Computed values

Crystal  Space group  Method  Result  measured
rhombohedral ordered Sr₀.₅Ca₀.₅S  R3̄m, no. 166  r2SCAN+rVV10, without spin-orbit coupling, at 300 K  density-of-states mass of the electrons 1.04 mₑ; density-of-states mass of the holes 1.39 mₑ  -
tetragonal Li₂MgSiSe₄  I4̄, no. 82  DFT-r2SCAN  density-of-states mass of the electrons 1.56 mₑ; density-of-states mass of the holes 4.16 mₑ; electrons' least distance to the next band, among the states near their edge 0.04 eV; electron mass in the lightest direction 0.65 mₑ; electron mass in the heaviest direction 4.28 mₑ; distance from the electrons' edge to the other spin's 0.00 eV  -
monoclinic Ag₃VO₄  -  r2SCAN+rVV10  density-of-states mass of the electrons 2.64 mₑ; density-of-states mass of the holes 2.44 mₑ; electrons' least distance to the next band, among the states near their edge 0.72 eV; electron mass in the lightest direction 0.91 mₑ; electron mass in the heaviest direction 3.63 mₑ; distance from the electrons' edge to the other spin's 0.00 eV  -
orthorhombic BaY₂O₄  Pnma, no. 62  a calculation of effective masses (r2SCAN on HSE06's structure, without spin-orbit coupling)  density-of-states mass of the electrons 0.74 mₑ; density-of-states mass of the holes 3.64 mₑ; mean hole mass 3.17 mₑ; electrons' least distance to the next band, among the states near their edge 0.39 eV; electron mass in the lightest direction 0.40 mₑ; electron mass in the heaviest direction 1.16 mₑ  -
tetragonal SiC  P4₂/mnm, no. 136  a calculation of effective masses (r2SCAN on HSE06's structure, without spin-orbit coupling)  density-of-states mass of the electrons 0.58 mₑ; density-of-states mass of the holes 1.82 mₑ; mean hole mass 0.62 mₑ; electrons' least distance to the next band, among the states near their edge 2.35 eV; electron mass in the lightest direction 0.34 mₑ; electron mass in the heaviest direction 0.45 mₑ  SiC (4H, P63mc): hole mass 1 m_e (density-of-states); SiC (alpha, wurtzite, P63mc): electron mass 0.6 m_e (300 K)
orthorhombic TlHo₂(AsO₄)₃  Fddd, no. 70  r2SCAN+rVV10  density-of-states mass of the electrons 0.52 mₑ; density-of-states mass of the holes 5.20 mₑ; electrons' least distance to the next band, among the states near their edge 0.27 eV; electron mass in the lightest direction 0.48 mₑ; electron mass in the heaviest direction 0.63 mₑ; distance from the electrons' edge to the other spin's 0.00 eV  -
wurtzite-derived BeSiN₂  -  a calculation of effective masses (r2SCAN on HSE06's structure, without spin-orbit coupling)  density-of-states mass of the electrons 0.78 mₑ; density-of-states mass of the holes 2.20 mₑ; mean hole mass 1.50 mₑ; electrons' least distance to the next band, among the states near their edge 0.22 eV; electron mass in the lightest direction 0.36 mₑ; electron mass in the heaviest direction 0.59 mₑ  -
monoclinic BeGa₂₃Nb₅PO₄₈  Cm, no. 8  r2SCAN, without spin-orbit coupling, at 300 K  density-of-states mass of the electrons 1.24 mₑ; density-of-states mass of the holes 6.84 mₑ  -
monoclinic NaLi₅MgTe₄  C2/c, no. 15  DFT-r2SCAN  density-of-states mass of the electrons 0.61 mₑ; density-of-states mass of the holes 2.24 mₑ; mean hole mass in r2SCAN 1.16 mₑ; electrons' least distance to the next band, among the states near their edge 0.00 eV; electron mass in the lightest direction 0.38 mₑ; electron mass in the heaviest direction 0.51 mₑ  -
Dy6OsO12  R-3  r2SCAN+rVV10  density-of-states mass of the electrons 4.10 mₑ; density-of-states mass of the holes 4.04 mₑ; electrons' least distance to the next band, among the states near their edge 3.89 eV; electron mass in the lightest direction 4.71 mₑ; electron mass in the heaviest direction 6.12 mₑ; distance from the electrons' edge to the other spin's 0.60 eV  -
rhombohedral AlCrO₃  R3c, no. 161  r2SCAN, without spin-orbit coupling, at 300 K  density-of-states mass of the electrons 4.50 mₑ; density-of-states mass of the holes 9.36 mₑ  -
orthorhombic BiGaO₃  Cmc2₁, no. 36  DFT-r2SCAN  density-of-states mass of the electrons 1.91 mₑ; density-of-states mass of the holes 4.07 mₑ; electrons' least distance to the next band, among the states near their edge 0.00 eV; electron mass in the lightest direction 0.70 mₑ; electron mass in the heaviest direction 1.82 mₑ; distance from the electrons' edge to the other spin's 0.00 eV  -
cubic Mg₄B₆O₁₃  I4̄3m, no. 217  a calculation of effective masses (r2SCAN on HSE06's structure, without spin-orbit coupling)  density-of-states mass of the electrons 0.62 mₑ; density-of-states mass of the holes 19.44 mₑ; mean hole mass 6.31 mₑ; electrons' least distance to the next band, among the states near their edge 3.52 eV; electron mass in the lightest direction 0.63 mₑ; electron mass in the heaviest direction 0.63 mₑ  -
LiSbO3  R-3  r2SCAN+rVV10  density-of-states mass of the electrons 0.45 mₑ; density-of-states mass of the holes 15.83 mₑ; electrons' least distance to the next band, among the states near their edge 2.91 eV; electron mass in the lightest direction 0.41 mₑ; electron mass in the heaviest direction 0.56 mₑ; distance from the electrons' edge to the other spin's 0.00 eV  -
alpha-quartz-type GaAsO₄  -  r2SCAN+rVV10  density-of-states mass of the electrons 0.42 mₑ; density-of-states mass of the holes 26.26 mₑ; electrons' least distance to the next band, among the states near their edge 1.36 eV; electron mass in the lightest direction 0.39 mₑ; electron mass in the heaviest direction 0.44 mₑ; distance from the electrons' edge to the other spin's 0.00 eV  -
Tm2(CN2)3  R-3c  a calculation of effective masses (r2SCAN on HSE06's structure, without spin-orbit coupling)  density-of-states mass of the electrons 5.41 mₑ; density-of-states mass of the holes 10.14 mₑ; mean hole mass 2.68 mₑ; electrons' least distance to the next band, among the states near their edge 0.00 eV; electron mass in the lightest direction 1.16 mₑ; electron mass in the heaviest direction 2.58 mₑ  -